Relaxed structures from a DFT study of these cases:
- a 2-atom Ag cluster on monolayer 1T-SnS2
- a single Ag adatom on monolayer 1T-SnS2
- a 3-atom Ag cluster on monolayer 1T-SnS2
- a 4-atom Ag cluster on monolayer 1T-SnS2
- a 5-atom Ag cluster on monolayer 1T-SnS2
- a 6-atom Ag cluster on monolayer 1T-SnS2

They can include metastable forms and reference structures, such as a clean host or a free molecule. Learned potentials proposed many of the starting structures, and made any amorphous part.

A slab (Ag3S32Sn16), relaxed in PBEsol:
51
Lattice="14.5828 0 0 7.2914 12.629 0 0 0 21.3437" pbc="T T F"
S 7.315 2.097 1.901
S 9.135 5.274 1.938
S 12.755 11.545 1.937
S 3.593 2.115 1.954
S 10.945 2.081 2.003
S 14.57 2.098 2.009
S 5.439 5.3 1.952
S 12.78 5.251 2.008
S 7.278 8.45 1.964
S 10.95 8.418 1.972
S 14.598 8.411 2.008
S 18.232 8.442 2.006
S 9.085 11.571 1.963
S 16.435 11.58 2.001
S 20.052 11.572 1.999
S 16.438 5.237 2.06
Sn 5.472 3.155 3.314
Sn 9.127 3.178 3.382
Sn 7.302 6.35 3.403
Sn 9.12 9.468 3.45
Sn 10.911 12.602 3.403
Sn 14.572 12.607 3.38
Sn 16.369 3.122 3.492
Sn 12.756 3.16 3.498
Sn 10.947 6.319 3.454
Sn 14.587 6.312 3.508
Sn 18.241 6.365 3.489
Sn 5.474 9.481 3.481
Sn 12.761 9.461 3.454
Sn 16.401 9.473 3.497
Sn 7.286 12.619 3.482
Sn 18.264 12.608 3.495
S 1.831 1.034 4.947
S 5.474 1.066 4.87
S 7.286 4.194 4.869
S 10.903 4.209 4.931
S 5.494 7.376 4.947
S 9.112 7.364 4.921
S 10.942 10.524 4.919
S 14.562 10.546 4.93
S 9.023 1.111 4.953
S 12.764 1.054 4.979
S 3.691 4.177 4.951
S 14.589 4.195 4.985
S 12.75 7.377 4.955
S 16.416 7.372 4.985
S 7.298 10.514 4.951
S 18.234 10.516 4.978
Ag 7.349 2.073 6.538
Ag 4.985 3.377 6.848
Ag 6.368 2.615 8.931

A slab (Ag3S32Sn16), relaxed in rev-vdW-DF2:
51
Lattice="14.7316 0 0 7.3658 12.7579 0 0 0 21.5616" pbc="T T F"
S 7.388 2.12 1.924
S 3.631 2.135 1.975
S 11.057 2.107 2.025
S 14.718 2.121 2.032
S 9.231 5.328 1.964
S 12.911 5.306 2.037
S 5.497 5.353 1.972
S 7.354 8.537 1.99
S 11.062 8.503 2.003
S 14.746 8.495 2.036
S 18.417 8.529 2.029
S 9.178 11.687 1.99
S 12.886 11.661 1.962
S 16.599 11.696 2.022
S 20.261 11.688 2.023
S 16.601 5.293 2.08
Sn 5.528 3.188 3.347
Sn 9.219 3.21 3.416
Sn 7.377 6.415 3.436
Sn 11.023 12.73 3.435
Sn 14.72 12.738 3.414
Sn 12.887 3.193 3.537
Sn 16.536 3.155 3.521
Sn 11.059 6.383 3.496
Sn 18.426 6.43 3.518
Sn 5.529 9.576 3.518
Sn 9.215 9.564 3.492
Sn 12.892 9.558 3.495
Sn 16.568 9.57 3.534
Sn 18.451 12.737 3.52
Sn 7.361 12.75 3.519
Sn 14.736 6.377 3.55
S 5.527 1.074 4.911
S 7.362 4.241 4.911
S 1.852 1.049 4.994
S 9.116 1.121 4.993
S 12.891 1.063 5.024
S 3.73 4.219 4.99
S 11.012 4.248 4.981
S 14.741 4.235 5.034
S 5.546 7.448 4.992
S 9.204 7.437 4.972
S 16.588 7.446 5.033
S 12.88 7.453 5.008
S 7.37 10.624 4.998
S 11.055 10.634 4.97
S 18.419 10.627 5.021
S 14.713 10.657 4.979
Ag 7.427 2.092 6.646
Ag 5.015 3.428 6.967
Ag 6.425 2.645 9.067

A slab (Ag4S32Sn16), relaxed in r2SCAN+rVV10:
52
Lattice="14.6212 0 0 7.3106 12.6623 0 0 0 21.4" pbc="T T F"
S 7.215 2.066 1.805
S 3.613 2.123 1.94
S 11.1 2.078 1.863
S 9.129 5.417 1.916
S 12.775 11.588 1.892
S 14.627 2.101 2.028
S 12.842 5.298 2.037
S 5.457 5.351 2.039
S 10.931 8.417 2.001
S 16.475 11.545 1.989
S 9.088 11.576 1.963
S 20.125 11.595 2.009
S 14.698 8.396 2.088
S 18.23 8.423 2.136
S 7.293 8.454 2.056
S 16.498 5.312 2.162
Sn 9.18 3.209 3.164
Sn 5.467 3.164 3.287
Sn 10.919 12.627 3.345
Sn 14.594 12.647 3.266
Sn 11.024 0.009 3.365
Sn 12.758 9.465 3.444
Sn 1.811 3.137 3.538
Sn 12.806 3.174 3.464
Sn 10.982 6.33 3.481
Sn 7.32 6.376 3.486
Sn 9.13 9.498 3.496
Sn 7.307 12.658 3.491
Sn 14.626 6.324 3.592
Sn 18.289 6.36 3.637
Sn 5.489 9.498 3.599
Sn 16.448 9.483 3.575
S 5.446 1.006 4.787
S 9.157 1.101 4.758
S 1.859 0.988 4.939
S 12.769 1.061 4.923
S 7.296 4.185 4.854
S 10.949 4.206 4.878
S 10.933 10.593 4.911
S 3.779 4.142 5.021
S 14.588 4.202 5.014
S 9.144 7.379 4.957
S 12.767 7.366 4.993
S 7.373 10.594 5.005
S 14.601 10.64 4.96
S 5.528 7.323 5.069
S 16.44 7.392 5.09
S 18.176 10.678 5.056
Ag 16.183 11.959 6.521
Ag 8.198 2.453 6.708
Ag 5.55 3.114 6.741
Ag 6.485 0.58 7.411

A slab (Ag4S32Sn16), relaxed in r2SCAN+rVV10:
52
Lattice="14.6212 0 0 7.3106 12.6623 0 0 0 21.4" pbc="T T F"
S 7.464 2.042 1.902
S 3.502 2.053 1.895
S 5.474 5.465 1.94
S 12.799 11.565 1.885
S 9.147 5.279 1.994
S 12.795 5.259 2.009
S 16.445 5.285 1.994
S 10.96 8.425 1.969
S 14.622 8.419 1.964
S 7.281 8.485 2.041
S 18.309 8.481 2.036
S 9.053 11.616 2.016
S 16.533 11.618 2.014
S 10.989 2.054 2.077
S 14.6 2.052 2.075
S 20.107 11.606 2.094
Sn 5.482 3.168 3.271
Sn 10.949 12.627 3.319
Sn 14.642 12.62 3.323
Sn 9.159 3.159 3.433
Sn 16.427 3.165 3.428
Sn 7.309 6.369 3.441
Sn 18.271 6.374 3.442
Sn 12.796 9.481 3.4
Sn 12.792 3.173 3.533
Sn 10.968 6.331 3.454
Sn 14.617 6.335 3.456
Sn 9.146 9.486 3.478
Sn 16.442 9.488 3.478
Sn 20.101 9.508 3.569
Sn 18.305 12.639 3.575
Sn 21.903 12.642 3.571
S 5.488 0.776 4.864
S 10.951 4.227 4.943
S 14.631 4.226 4.941
S 9.146 7.391 4.925
S 12.787 7.395 4.912
S 16.44 7.391 4.929
S 10.978 10.563 4.865
S 14.607 10.565 4.871
S 12.797 1.045 5.045
S 1.954 1.097 4.982
S 9.009 1.088 4.983
S 3.458 4.363 4.995
S 7.516 4.362 5.004
S 5.476 7.346 4.989
S 7.322 10.557 5.018
S 18.273 10.558 5.027
Ag 3.926 2.084 6.505
Ag 7.026 2.089 6.501
Ag 5.479 4.396 6.566
Ag 5.475 2.687 8.669

A slab (Ag4S32Sn16), relaxed in r2SCAN+rVV10:
52
Lattice="14.6212 0 0 7.3106 12.6623 0 0 0 21.4" pbc="T T F"
S 3.503 2.038 1.893
S 7.462 2.025 1.899
S 5.472 5.46 1.917
S 12.801 11.578 1.92
S 9.156 5.285 1.96
S 12.798 5.264 1.992
S 16.439 5.289 1.972
S 10.962 8.438 1.972
S 14.624 8.432 1.972
S 7.272 8.497 2.046
S 18.318 8.493 2.048
S 9.057 11.616 2.034
S 16.53 11.619 2.038
S 10.995 2.044 2.063
S 14.594 2.045 2.063
S 20.108 11.607 2.116
Sn 5.481 3.167 3.258
Sn 9.166 3.158 3.401
Sn 16.421 3.161 3.406
Sn 10.97 6.333 3.436
Sn 14.616 6.337 3.445
Sn 7.315 6.367 3.404
Sn 18.266 6.37 3.416
Sn 12.796 9.486 3.417
Sn 10.945 12.632 3.354
Sn 14.644 12.627 3.361
Sn 12.793 3.175 3.515
Sn 9.147 9.489 3.488
Sn 16.442 9.49 3.495
Sn 20.102 9.514 3.592
Sn 18.303 12.643 3.592
Sn 21.911 12.648 3.59
S 5.482 0.786 4.903
S 10.951 4.228 4.92
S 14.63 4.226 4.923
S 9.143 7.38 4.911
S 12.786 7.388 4.908
S 16.444 7.38 4.923
S 10.976 10.559 4.886
S 14.607 10.562 4.896
S 1.94 1.106 4.985
S 9.013 1.105 4.988
S 12.796 1.058 5.049
S 3.445 4.353 4.967
S 7.533 4.361 4.962
S 5.477 7.298 4.99
S 7.323 10.552 5.036
S 18.274 10.555 5.048
Ag 4.032 2.243 6.503
Ag 6.981 2.23 6.489
Ag 5.498 4.65 6.533
Ag 5.516 2.969 8.672

A slab (Ag4S32Sn16), relaxed in r2SCAN+rVV10:
52
Lattice="14.6212 0 0 7.3106 12.6623 0 0 0 21.4" pbc="T T F"
S 3.559 2.165 1.779
S 7.408 2.165 1.78
S 12.794 11.495 1.781
S 5.484 5.401 1.954
S 9.032 11.545 1.957
S 16.558 11.544 1.954
S 10.999 2.098 2.064
S 14.591 2.098 2.065
S 9.142 5.309 2.066
S 12.793 5.276 2.099
S 16.444 5.308 2.063
S 7.299 8.45 2.085
S 10.938 8.422 2.066
S 14.646 8.421 2.065
S 18.287 8.449 2.084
S 20.102 11.595 2.085
Sn 5.483 3.21 3.111
Sn 10.928 12.64 3.114
Sn 14.663 12.639 3.116
Sn 9.151 3.17 3.449
Sn 16.437 3.172 3.448
Sn 12.793 9.484 3.449
Sn 7.316 6.359 3.543
Sn 18.27 6.357 3.542
Sn 9.117 9.479 3.546
Sn 16.466 9.48 3.545
Sn 18.299 12.656 3.547
Sn 21.905 12.654 3.545
Sn 12.794 3.17 3.573
Sn 10.97 6.329 3.573
Sn 14.617 6.328 3.571
Sn 20.103 9.499 3.578
S 5.485 1.054 4.496
S 1.973 1.048 4.9
S 8.993 1.048 4.9
S 3.733 4.099 4.897
S 7.233 4.098 4.9
S 11.034 10.682 4.903
S 14.556 10.678 4.9
S 12.794 1.054 5.043
S 10.934 4.202 5.015
S 14.654 4.202 5.014
S 5.482 7.374 5.033
S 9.137 7.386 5.042
S 12.794 7.424 5.014
S 16.449 7.386 5.04
S 7.321 10.56 5.037
S 18.264 10.559 5.035
Ag 3.968 1.925 6.473
Ag 6.955 1.962 6.475
Ag 12.77 11.983 6.467
Ag 5.469 1.045 8.56

A slab (Ag4S32Sn16), relaxed in r2SCAN+rVV10:
52
Lattice="14.6212 0 0 7.3106 12.6623 0 0 0 21.4" pbc="T T F"
S 7.31 2.057 1.896
S 5.435 5.291 1.915
S 9.187 5.29 1.914
S 7.312 8.493 1.936
S 3.597 2.097 1.992
S 11.024 2.096 1.99
S 12.817 5.249 2.05
S 10.975 8.446 2.012
S 14.619 8.423 2.049
S 18.268 8.448 2.013
S 9.126 11.643 2.012
S 12.784 11.59 2.006
S 16.459 11.589 2.005
S 20.115 11.642 2.01
S 14.622 2.109 2.055
S 16.426 5.247 2.052
Sn 5.466 3.119 3.318
Sn 9.156 3.119 3.318
Sn 7.311 6.343 3.256
Sn 11.005 6.328 3.436
Sn 18.237 6.329 3.436
Sn 9.142 9.551 3.436
Sn 20.102 9.551 3.436
Sn 14.622 12.646 3.45
Sn 14.62 0.006 3.531
Sn 12.822 3.14 3.535
Sn 16.421 3.14 3.538
Sn 14.62 6.338 3.548
Sn 12.795 9.501 3.504
Sn 16.444 9.501 3.503
Sn 10.976 12.653 3.494
Sn 18.268 12.655 3.495
S 7.311 4.199 4.79
S 5.497 1.084 4.909
S 9.124 1.086 4.91
S 5.514 7.394 4.904
S 9.106 7.393 4.905
S 1.842 1.041 4.997
S 12.78 1.043 4.998
S 10.871 4.247 4.979
S 14.621 4.222 5.023
S 3.752 4.251 4.98
S 12.769 7.386 4.984
S 16.472 7.387 4.984
S 7.312 10.531 4.968
S 10.954 10.551 4.965
S 14.621 10.564 4.967
S 18.286 10.551 4.963
Ag 5.598 5.122 6.567
Ag 9.015 5.118 6.562
Ag 7.308 7.311 6.768
Ag 7.308 5.443 8.683

A slab (Ag4S32Sn16), relaxed in r2SCAN+rVV10:
52
Lattice="14.6212 0 0 7.3106 12.6623 0 0 0 21.4" pbc="T T F"
S 14.621 2.168 1.927
S 7.312 8.39 1.897
S 9.189 11.614 1.908
S 20.052 11.615 1.907
S 3.665 2.116 2.004
S 7.31 2.088 2.045
S 10.955 2.116 2.005
S 5.469 5.262 2.004
S 9.153 5.261 2.006
S 12.809 5.317 2.016
S 16.433 5.317 2.016
S 11.03 8.43 2
S 18.214 8.43 1.998
S 14.621 8.441 2.072
S 12.819 11.574 2.054
S 16.422 11.575 2.055
Sn 14.621 0.011 3.234
Sn 5.465 9.447 3.32
Sn 9.159 9.448 3.325
Sn 12.788 3.219 3.428
Sn 16.454 3.22 3.428
Sn 7.31 6.316 3.444
Sn 11.005 12.66 3.428
Sn 18.236 12.659 3.429
Sn 5.487 3.17 3.497
Sn 9.134 3.17 3.499
Sn 3.662 6.322 3.499
Sn 10.959 6.322 3.501
Sn 14.621 6.339 3.546
Sn 7.31 0.007 3.551
Sn 12.82 9.475 3.553
Sn 16.423 9.475 3.553
S 7.31 10.529 4.781
S 1.796 1.06 4.891
S 12.825 1.061 4.891
S 5.497 7.414 4.908
S 9.124 7.413 4.91
S 5.456 1.058 4.979
S 9.164 1.058 4.98
S 3.644 4.216 4.961
S 7.31 4.234 4.961
S 10.976 4.215 4.962
S 14.621 4.187 4.971
S 12.778 7.373 5.011
S 16.465 7.373 5.01
S 10.859 10.588 4.984
S 14.621 10.558 5.036
S 18.383 10.587 4.983
Ag 8.974 11.514 6.554
Ag 20.272 11.508 6.553
Ag 14.618 1.094 6.757
Ag 7.311 11.902 8.692

A slab (Ag4S32Sn16), relaxed in r2SCAN+rVV10:
52
Lattice="14.6212 0 0 7.3106 12.6623 0 0 0 21.4" pbc="T T F"
S 3.655 1.997 1.783
S 5.58 5.332 1.781
S 16.351 5.332 1.783
S 7.418 2.048 1.954
S 14.514 2.048 1.959
S 18.276 8.566 1.954
S 10.966 2.096 2.083
S 9.168 5.263 2.065
S 12.765 5.263 2.066
S 10.966 8.442 2.1
S 7.314 8.473 2.065
S 14.617 8.474 2.065
S 9.113 11.588 2.066
S 12.819 11.587 2.065
S 16.462 11.614 2.081
S 20.092 11.615 2.083
Sn 5.523 3.142 3.113
Sn 16.409 3.143 3.12
Sn 18.276 6.378 3.113
Sn 7.32 6.337 3.449
Sn 14.609 6.34 3.449
Sn 10.967 12.648 3.449
Sn 9.163 3.157 3.543
Sn 12.767 3.157 3.545
Sn 16.444 9.524 3.544
Sn 20.109 9.522 3.543
Sn 14.642 12.644 3.544
Sn 21.912 12.644 3.545
Sn 10.966 0 3.576
Sn 10.965 6.335 3.572
Sn 9.142 9.494 3.572
Sn 12.79 9.495 3.571
S 3.658 4.222 4.497
S 1.894 1.183 4.901
S 5.417 1.182 4.899
S 7.166 4.216 4.899
S 14.765 4.214 4.901
S 5.406 7.264 4.899
S 16.526 7.266 4.899
S 9.128 1.062 5.034
S 12.805 1.062 5.035
S 10.965 4.221 5.042
S 9.105 7.367 5.015
S 12.826 7.368 5.014
S 18.277 10.54 5.035
S 7.31 10.551 5.042
S 10.966 10.589 5.014
S 14.621 10.552 5.041
Ag 3.654 2.483 6.467
Ag 5.156 5.087 6.473
Ag 16.771 5.089 6.467
Ag 3.65 4.218 8.555

A slab (Ag4S32Sn16), relaxed in r2SCAN+rVV10:
52
Lattice="14.6212 0 0 7.3106 12.6623 0 0 0 21.4" pbc="T T F"
S 12.793 5.164 1.778
S 10.87 8.498 1.779
S 14.719 8.499 1.778
S 9.029 5.215 1.954
S 16.557 5.215 1.956
S 12.794 11.733 1.954
S 3.668 2.116 2.085
S 7.299 2.118 2.085
S 10.94 2.091 2.063
S 14.647 2.09 2.067
S 5.481 5.262 2.086
S 7.279 8.428 2.066
S 18.307 8.427 2.066
S 9.133 11.641 2.065
S 16.453 11.64 2.065
S 20.105 11.607 2.1
Sn 10.926 6.309 3.111
Sn 14.66 6.31 3.111
Sn 12.794 9.544 3.112
Sn 12.793 3.153 3.449
Sn 9.127 9.505 3.448
Sn 16.46 9.503 3.449
Sn 3.649 0.023 3.546
Sn 7.317 0.027 3.544
Sn 1.849 3.147 3.545
Sn 9.119 3.148 3.544
Sn 3.679 6.323 3.548
Sn 7.283 6.322 3.545
Sn 5.482 3.165 3.58
Sn 20.104 9.502 3.573
Sn 18.281 12.66 3.571
Sn 21.928 12.659 3.574
S 12.794 7.388 4.493
S 11.032 4.349 4.897
S 14.553 4.351 4.899
S 9.284 7.379 4.9
S 16.302 7.379 4.9
S 11.045 10.429 4.899
S 14.544 10.43 4.9
S 5.483 1.041 5.035
S 1.829 1.055 5.043
S 9.139 1.055 5.041
S 12.793 1.093 5.015
S 3.643 4.226 5.039
S 7.323 4.227 5.035
S 5.484 7.386 5.044
S 7.343 10.532 5.016
S 18.245 10.534 5.015
Ag 12.809 5.646 6.467
Ag 11.277 8.217 6.466
Ag 14.292 8.256 6.466
Ag 12.793 7.383 8.557

A slab (Ag4S32Sn16), relaxed in PBEsol:
52
Lattice="14.5828 0 0 7.2914 12.629 0 0 0 21.3437" pbc="T T F"
S 14.583 2.166 1.91
S 7.291 8.365 1.866
S 9.17 11.59 1.884
S 19.995 11.59 1.884
S 3.654 2.108 1.991
S 7.291 2.077 2.028
S 10.929 2.108 1.991
S 5.451 5.244 1.981
S 9.132 5.244 1.981
S 12.777 5.306 1.999
S 16.389 5.305 1.999
S 11.01 8.41 1.981
S 18.156 8.41 1.981
S 12.788 11.538 2.047
S 16.377 11.538 2.046
S 14.582 8.422 2.066
Sn 14.583 0.011 3.221
Sn 5.449 9.421 3.297
Sn 9.134 9.422 3.298
Sn 12.756 3.215 3.421
Sn 16.409 3.215 3.421
Sn 7.291 6.297 3.425
Sn 10.981 12.625 3.422
Sn 18.184 12.625 3.422
Sn 7.291 0.007 3.55
Sn 5.473 3.161 3.488
Sn 9.109 3.161 3.488
Sn 3.654 6.306 3.487
Sn 10.929 6.306 3.487
Sn 14.583 6.323 3.54
Sn 12.787 9.447 3.559
Sn 16.378 9.447 3.558
S 7.291 10.496 4.767
S 1.788 1.056 4.892
S 12.795 1.057 4.892
S 5.487 7.397 4.897
S 9.096 7.397 4.897
S 5.442 1.057 4.982
S 9.14 1.057 4.982
S 3.636 4.207 4.957
S 7.291 4.226 4.956
S 10.947 4.207 4.958
S 14.583 4.177 4.972
S 12.741 7.349 5.016
S 16.425 7.349 5.015
S 14.583 10.531 5.048
S 10.814 10.563 4.988
S 18.351 10.563 4.988
Ag 8.947 11.479 6.472
Ag 20.22 11.477 6.472
Ag 14.582 1.068 6.684
Ag 7.293 11.85 8.611

A slab (Ag4S32Sn16), relaxed in rev-vdW-DF2:
52
Lattice="14.7316 0 0 7.3658 12.7579 0 0 0 21.5616" pbc="T T F"
S 14.732 2.183 1.94
S 7.366 8.453 1.902
S 9.257 11.706 1.915
S 20.207 11.706 1.915
S 3.69 2.131 2.015
S 11.041 2.132 2.015
S 5.511 5.299 2.014
S 9.221 5.299 2.014
S 12.902 5.355 2.02
S 16.561 5.355 2.02
S 11.109 8.495 2.002
S 18.354 8.495 2.002
S 7.366 2.105 2.054
S 14.731 8.503 2.067
S 12.917 11.66 2.055
S 16.547 11.661 2.055
Sn 14.731 0.011 3.275
Sn 5.508 9.522 3.346
Sn 9.223 9.522 3.345
Sn 5.528 3.193 3.529
Sn 9.204 3.193 3.529
Sn 12.887 3.247 3.459
Sn 16.576 3.247 3.459
Sn 3.692 6.371 3.525
Sn 7.366 6.363 3.475
Sn 11.039 6.371 3.526
Sn 11.093 12.752 3.451
Sn 18.37 12.753 3.451
Sn 7.366 0.006 3.575
Sn 14.732 6.384 3.564
Sn 12.921 9.54 3.569
Sn 16.541 9.54 3.567
S 7.366 10.614 4.842
S 1.808 1.068 4.946
S 12.923 1.068 4.946
S 5.499 1.061 5.026
S 9.233 1.061 5.026
S 14.731 4.229 5.017
S 3.672 4.251 5.009
S 7.366 4.265 5.01
S 11.06 4.25 5.009
S 5.54 7.474 4.955
S 9.192 7.474 4.955
S 10.944 10.668 5.027
S 18.52 10.667 5.026
S 12.876 7.428 5.052
S 16.587 7.428 5.051
S 14.732 10.634 5.075
Ag 9.106 11.579 6.588
Ag 20.358 11.581 6.587
Ag 14.733 1.038 6.795
Ag 7.366 11.9 8.717

A slab (Ag5S32Sn16), relaxed in r2SCAN+rVV10:
53
Lattice="14.6212 0 0 7.3106 12.6623 0 0 0 21.4" pbc="T T F"
S 14.593 2.036 1.864
S 12.715 5.289 1.864
S 16.552 5.335 1.903
S 3.725 2.103 1.964
S 7.319 2.1 2.025
S 10.918 2.083 1.989
S 9.103 5.261 2.041
S 10.933 8.454 1.988
S 14.649 8.506 1.964
S 9.133 11.573 1.988
S 12.804 11.613 2.007
S 16.444 11.619 2.025
S 20.074 11.584 2.041
S 5.499 5.267 2.079
S 7.286 8.427 2.07
S 18.277 8.46 2.079
Sn 1.843 3.151 3.254
Sn 12.783 3.16 3.267
Sn 14.616 6.352 3.254
Sn 10.945 6.35 3.421
Sn 7.316 12.635 3.421
Sn 5.523 3.136 3.507
Sn 9.108 3.149 3.505
Sn 3.677 6.344 3.503
Sn 9.132 9.493 3.504
Sn 12.781 9.514 3.46
Sn 16.443 9.546 3.507
Sn 10.974 12.643 3.46
Sn 18.247 12.644 3.505
Sn 14.617 12.66 3.519
Sn 7.312 6.332 3.554
Sn 5.485 9.498 3.554
S 14.62 4.22 4.765
S 1.815 1.059 4.924
S 12.837 1.116 4.927
S 11.04 4.228 4.927
S 12.79 7.373 4.924
S 5.475 1.046 4.975
S 9.141 1.057 4.992
S 3.646 4.206 4.961
S 7.32 4.206 5.009
S 5.476 7.383 5.021
S 9.162 7.378 4.979
S 16.432 7.385 4.961
S 14.609 10.55 4.975
S 7.315 10.576 4.979
S 10.967 10.553 4.956
S 18.268 10.567 5.009
Ag 14.535 2.158 6.531
Ag 12.792 5.178 6.531
Ag 16.708 3.774 6.853
Ag 15.278 6.251 6.853
Ag 14.537 4.172 8.441

A slab (Ag5S32Sn16), relaxed in r2SCAN+rVV10:
53
Lattice="14.6212 0 0 7.3106 12.6623 0 0 0 21.4" pbc="T T F"
S 5.51 5.211 1.866
S 7.383 8.452 1.873
S 18.176 8.499 1.92
S 3.663 2.075 1.967
S 7.346 2.089 2.034
S 10.969 2.127 2.026
S 14.605 2.118 1.992
S 9.184 5.255 1.998
S 12.781 5.271 2.035
S 16.381 5.277 1.963
S 11.002 8.423 2.047
S 9.17 11.615 1.974
S 20.073 11.662 1.964
S 14.606 8.432 2.091
S 12.823 11.586 2.062
S 16.449 11.623 2.082
Sn 7.319 6.326 3.28
Sn 18.262 6.315 3.266
Sn 20.111 9.515 3.273
Sn 0.013 0.017 3.44
Sn 1.818 3.146 3.436
Sn 5.477 3.138 3.404
Sn 9.159 9.514 3.421
Sn 7.309 0.002 3.549
Sn 10.972 0.052 3.505
Sn 9.167 3.151 3.508
Sn 12.796 3.166 3.517
Sn 10.993 6.317 3.522
Sn 14.581 6.302 3.517
Sn 16.43 9.509 3.519
Sn 10.973 12.658 3.482
Sn 12.791 9.498 3.559
S 5.484 7.38 4.777
S 1.827 1.057 4.934
S 3.663 4.214 4.912
S 7.262 4.278 4.928
S 9.058 7.402 4.939
S 7.319 10.547 4.918
S 5.474 1.08 4.964
S 9.148 1.071 5.007
S 12.81 1.052 4.967
S 10.961 4.22 4.999
S 14.634 4.205 4.971
S 12.785 7.373 5.02
S 16.463 7.363 4.973
S 10.942 10.552 4.974
S 14.627 10.553 5.025
S 18.299 10.551 4.97
Ag 5.547 5.287 6.541
Ag 7.293 8.389 6.545
Ag 17.991 6.873 6.885
Ag 19.39 9.379 6.878
Ag 5.567 7.309 8.434

A slab (Ag5S32Sn16), relaxed in PBEsol:
53
Lattice="14.5828 0 0 7.2914 12.629 0 0 0 21.3437" pbc="T T F"
S 5.49 5.18 1.833
S 7.373 8.44 1.833
S 16.328 5.255 1.948
S 18.118 8.483 1.888
S 20.02 11.644 1.944
S 3.65 2.067 1.966
S 7.327 2.081 2.022
S 10.941 2.123 2.005
S 14.571 2.113 1.989
S 9.168 5.233 1.971
S 12.748 5.253 2.013
S 10.976 8.4 2.027
S 9.15 11.591 1.966
S 14.57 8.403 2.08
S 12.785 11.561 2.054
S 16.413 11.595 2.072
Sn 7.299 6.31 3.238
Sn 18.211 6.297 3.236
Sn 20.058 9.494 3.237
Sn 0.013 0.019 3.445
Sn 1.813 3.136 3.448
Sn 5.463 3.126 3.402
Sn 9.137 9.491 3.405
Sn 7.29 0.001 3.548
Sn 10.947 0.062 3.5
Sn 9.147 3.14 3.501
Sn 12.763 3.156 3.508
Sn 10.966 6.297 3.508
Sn 14.536 6.276 3.511
Sn 16.385 9.486 3.51
Sn 10.944 12.625 3.494
Sn 12.758 9.473 3.553
S 5.468 7.365 4.746
S 3.666 4.221 4.922
S 7.237 4.279 4.919
S 9.021 7.38 4.924
S 7.291 10.5 4.919
S 1.818 1.053 4.954
S 5.463 1.076 4.977
S 9.125 1.069 5.011
S 12.779 1.054 4.975
S 10.935 4.209 4.997
S 14.589 4.189 4.98
S 16.423 7.341 4.964
S 12.75 7.352 5.019
S 10.913 10.519 4.979
S 14.589 10.523 5.03
S 18.259 10.522 4.959
Ag 5.544 5.297 6.446
Ag 7.272 8.35 6.446
Ag 17.964 6.875 6.79
Ag 19.357 9.349 6.782
Ag 5.558 7.296 8.35

A slab (Ag5S32Sn16), relaxed in rev-vdW-DF2:
53
Lattice="14.7316 0 0 7.3658 12.7579 0 0 0 21.5616" pbc="T T F"
S 5.552 5.241 1.862
S 7.444 8.519 1.864
S 18.306 8.568 1.912
S 3.691 2.088 1.986
S 7.4 2.1 2.048
S 11.053 2.145 2.029
S 14.717 2.135 2.005
S 9.255 5.29 1.998
S 12.877 5.308 2.036
S 16.498 5.312 1.968
S 9.244 11.706 1.988
S 20.224 11.759 1.966
S 11.088 8.489 2.054
S 14.717 8.494 2.101
S 12.921 11.676 2.082
S 16.574 11.713 2.095
Sn 7.374 6.375 3.287
Sn 18.398 6.363 3.274
Sn 20.262 9.589 3.277
Sn 5.519 3.161 3.436
Sn 9.229 9.587 3.442
Sn 0.014 0.02 3.473
Sn 11.057 0.061 3.529
Sn 1.831 3.168 3.474
Sn 9.24 3.173 3.535
Sn 12.894 3.189 3.544
Sn 14.685 6.343 3.54
Sn 11.078 6.362 3.543
Sn 16.553 9.583 3.542
Sn 11.057 12.753 3.526
Sn 7.364 0.002 3.59
Sn 12.888 9.57 3.594
S 5.524 7.439 4.808
S 1.839 1.064 4.993
S 5.517 1.09 5.024
S 12.906 1.063 5.017
S 14.74 4.237 5.021
S 3.698 4.252 4.963
S 7.311 4.32 4.97
S 11.048 4.251 5.044
S 16.588 7.418 5.009
S 9.116 7.456 4.976
S 7.373 10.618 4.963
S 11.022 10.626 5.027
S 18.442 10.632 5.006
S 9.221 1.08 5.058
S 12.882 7.423 5.066
S 14.742 10.628 5.078
Ag 5.588 5.34 6.558
Ag 7.351 8.449 6.559
Ag 18.119 6.949 6.907
Ag 19.541 9.469 6.9
Ag 5.6 7.378 8.486

A slab (Ag6S32Sn16), relaxed in r2SCAN+rVV10:
54
Lattice="14.6212 0 0 7.3106 12.6623 0 0 0 21.4" pbc="T T F"
S 7.295 2.003 1.948
S 3.644 2.092 1.968
S 10.989 2.086 1.968
S 14.622 2.083 1.971
S 5.439 5.34 1.961
S 12.808 5.298 2.01
S 16.437 5.307 2.006
S 9.178 5.359 1.961
S 7.317 8.429 2.004
S 10.985 8.444 2.029
S 18.241 8.44 2.016
S 9.127 11.6 1.989
S 12.806 11.597 2.036
S 16.445 11.593 2.031
S 20.123 11.609 1.986
S 14.619 8.442 2.056
Sn 5.474 3.159 3.337
Sn 9.147 3.158 3.338
Sn 12.828 3.146 3.434
Sn 16.418 3.154 3.433
Sn 7.311 6.345 3.407
Sn 18.246 6.354 3.441
Sn 10.993 6.349 3.45
Sn 14.62 6.336 3.507
Sn 9.136 9.513 3.481
Sn 12.794 9.496 3.525
Sn 16.448 9.496 3.521
Sn 20.1 9.517 3.468
Sn 10.931 12.641 3.452
Sn 14.627 12.627 3.474
Sn 18.316 12.637 3.452
Sn 7.313 12.655 3.474
S 1.815 1.048 4.926
S 5.449 1.026 4.939
S 9.165 1.002 4.943
S 12.809 1.05 4.928
S 3.635 4.249 4.939
S 7.296 4.223 4.896
S 14.621 4.213 4.94
S 11.016 4.265 4.949
S 7.317 10.58 4.949
S 5.466 7.396 4.978
S 9.142 7.402 4.991
S 12.779 7.373 4.975
S 16.461 7.372 4.973
S 10.951 10.572 4.962
S 14.622 10.575 4.985
S 18.284 10.568 4.961
Ag 9.32 4.943 6.632
Ag 5.36 5.123 6.582
Ag 8.547 2.232 7.029
Ag 5.88 2.348 7.035
Ag 7.429 6.792 7.15
Ag 7.292 4.292 8.359
